Calculated properties

crystal, symmetry, case, method, remark, formation enthalpy [eV]
CrAsSe, "Pca21, No. 29", "neutral antisite selenium on the chromium sublattice, pure-element reservoirs, 24-atom supercell", PET-OMat-S (machine-learned potential), -, 1.21
In4Ga2As3Sb3, "Pm, No. 6", "neutral antisite antimony on the arsenic sublattice (site 3 of 3), pure-element reservoirs, 24-atom supercell", DFT (PBEsol), -, 0.22
Sc4Pt3Ag, R-3m, "neutral H interstitial, 32-atom cell, from the pure elements", WC, doubtful: it includes the strain energy of another functional's geometry, -0.28
Hf3S4Te2, P-3m1, "neutral H interstitial, 36-atom cell, from the pure elements", N12, doubtful: it includes the strain energy of another functional's geometry, 0.91
Cd4SeTe3, P-4m2, "neutral Te vacancy (site 2 of 2), 32-atom cell, from the pure elements", r2SCAN meta-GGA, doubtful: it includes the strain energy of another functional's geometry, 2.61
RbMnAs, "P4/nmm, No. 129", "neutral arsenic vacancy, pure-element reservoirs, 24-atom supercell", r2SCAN meta-GGA, doubtful: it includes the strain energy of another functional's geometry, 2.75
CoNi6Cu, P4/mmm, "neutral Cu-on-Ni antisite (next to 4 Co and 8 Ni), 32-atom cell, from the pure elements", r²SCAN+rVV10, -, 0.32
Sr3Lu4O9, R3, "neutral Lu-on-Sr antisite (site 1 of 3), 32-atom cell, from the pure elements", DFT (PBEsol), -, 0.96
MgAu2Sn, P4/mmm, "neutral Mg-on-Sn antisite, 32-atom cell, from the pure elements", r2SCAN meta-GGA, -, -1.08
Mn3Al4, I4/mmm, "neutral H interstitial, 35-atom cell, Al-rich", PET-OMat-S (machine-learned potential), -, 0.56
In3Ga2AlSb6, "P2, No. 3", "neutral indium vacancy (site 1 of 2), pure-element reservoirs, 24-atom supercell", r²SCAN+D3(BJ), -, 2.65
AgHgF6, "P-1, No. 2", "neutral fluorine vacancy (site 2 of 3), pure-element reservoirs, 32-atom supercell", r2SCAN meta-GGA, doubtful: it includes the strain energy of another functional's geometry, 1.00
Cd3Zn5S5Se3, "Cm, No. 8", "neutral copper interstitial, pure-element reservoirs, 32-atom supercell", HSE06 hybrid DFT, doubtful: it includes the strain energy of another functional's geometry, 2.66
Nb3Mo9Al4, "P-4m2, No. 115", "neutral antisite molybdenum on the aluminum sublattice (next to 10 Mo and 2 Nb), pure-element reservoirs, 32-atom supercell", vdW-DF2, doubtful: it includes the strain energy of another functional's geometry, 1.53
ordered Ge0.125Si0.875, "P-4m2, No. 115", "neutral native germanium interstitial, 64-atom supercell, Ge-rich conditions", DFT (PBEsol), doubtful, 3.18
KNaTiF6, "P312, No. 149", "neutral native potassium interstitial, pure-element reservoirs, 27-atom supercell", r2SCAN meta-GGA, -, -1.35
FeRhS4, P21/c, "neutral S-on-Rh antisite, 24-atom cell, from the pure elements", DFT (PBEsol), -, 4.36
Mo9NiSi6, "C2, No. 5", "neutral antisite silicon on the molybdenum sublattice (15-fold site), pure-element reservoirs, 32-atom supercell", SOGGA11, doubtful: it includes the strain energy of another functional's geometry, 1.50
La4GeAsS2, "P2/m, No. 10", "neutral antisite germanium on the sulfur sublattice (site 1 of 2), pure-element reservoirs, 32-atom supercell", HSE06 hybrid DFT, doubtful: it includes the strain energy of another functional's geometry, 3.16
Hf2Ti3Al2C3, "R3m, No. 160", "neutral titanium vacancy (site 1 of 3), pure-element reservoirs, 40-atom supercell", PET-MAD-S 1.6 (machine-learned potential), -, 5.39
RhCo3, "P63/mmc, No. 194", "neutral hydrogen interstitial, 24-atom supercell, Co-rich conditions", PET-OMat-S (machine-learned potential), -, 0.02
MgSc2Ge2, "P4/mbm, No. 127", "neutral carbon interstitial, pure-element reservoirs, 30-atom supercell", r2SCAN meta-GGA, -, 0.10
Pd8Zn2P, "P4/mmm, No. 123", "neutral phosphorus vacancy, pure-element reservoirs, 44-atom supercell", r2SCAN meta-GGA, -, 3.53
Hg2Zn2STe3, "Cm, No. 8", "neutral antisite zinc on the mercury sublattice (next to 2 S and 2 Te), pure-element reservoirs, 32-atom supercell", r²SCAN+D3(BJ)-ATM, doubtful: it includes the strain energy of another functional's geometry, -0.81
VB2F8, "C2/m, No. 12", "neutral boron vacancy, pure-element reservoirs, 33-atom supercell", HSE06+D3(BJ), doubtful: it includes the strain energy of another functional's geometry, 4.61
Ti3AuN2, "P63/mmc, No. 194", "neutral gold vacancy, pure-element reservoirs, 48-atom supercell", DFT (PBEsol), -, 2.08
Ti3MoNi2, "P4/mmm, No. 123", "neutral titanium vacancy (next to 8 Ni and 6 Ti), pure-element reservoirs, 24-atom supercell", HSE06 hybrid DFT, doubtful: it includes the strain energy of another functional's geometry, 2.16
Mg3Zn4S7, "Cm, No. 8", "neutral magnesium vacancy (site 1 of 3), pure-element reservoirs, 42-atom supercell", DFT-LDA, doubtful: it includes the strain energy of another functional's geometry, 6.02
PdAg2F6, "P-31m, No. 162", "neutral fluorine vacancy, pure-element reservoirs, 27-atom supercell", DFT (PBEsol), -, 2.75
PtRh2S4, "I41/amd, No. 141", "neutral sulfur vacancy, pure-element reservoirs, 28-atom supercell", HSE06 hybrid DFT, doubtful: it includes the strain energy of another functional's geometry, 2.28
Y3PtAuAgIn3, "P3, No. 143", "neutral antisite indium on the yttrium sublattice, pure-element reservoirs, 27-atom supercell", DFT (PBEsol), -, 1.98
Ca3Pt7Al2, "C2/m, No. 12", "neutral calcium vacancy (16-fold site), pure-element reservoirs, 36-atom supercell", OFR2, doubtful: it includes the strain energy of another functional's geometry, 2.51